r2SCAN, calibrated predicts that Ti<sub>3</sub>Sn<sub>11</sub>O<sub>7</sub> (P2<sub>1</sub>) (element: Sn) has a ¹¹⁹Sn isomer shift of 1.98 mm/s.